First-principles data

With r²SCAN+U, we obtain for NiLiF4 (C2/m, no. 12) a formation energy of -2.34 eV/atom.

Calculations on Sr2YMn3O8 (P4/mmm) with r²SCAN+U yield a formation energy of -2.75 eV/atom.

Calculations on Mn3O5F (Pmn21) with r²SCAN+U yield a formation energy of -1.98 eV/atom.

With r²SCAN, we obtain for Ga2PtPd (P21, no. 4) a formation energy of -0.68 eV/atom.

Calculations on CoSb2Se4 (C2/m, no. 12) with r²SCAN+rVV10 yield a formation energy of -0.26 eV/atom.

Calculations on Mg5Nb3N8 (R-3m) with r²SCAN yield a formation energy of -1.22 eV/atom.

Calculations on C14H14INO (P21, no. 4) with r²SCAN+rVV10 yield a formation energy of -0.08 eV/atom.

With r²SCAN, we obtain for Cd3NiY10 (P63/mmc, no. 194) a formation energy of -0.26 eV/atom.

With r²SCAN, we obtain for W5VTa4 (P4/mmm, no. 123) a formation energy of -0.08 eV/atom.

With r²SCAN, we obtain for IrRh2HfB (P4/mmm, no. 123) a formation energy of -0.78 eV/atom.

Calculations on ZrSCl3 (P2/c) with r²SCAN+rVV10 yield a formation energy of -1.85 eV/atom.

Calculations on C14H26Cl4Hg2N2O4P2S2 (P-1, no. 2) with r²SCAN+rVV10 yield a formation energy of -0.40 eV/atom.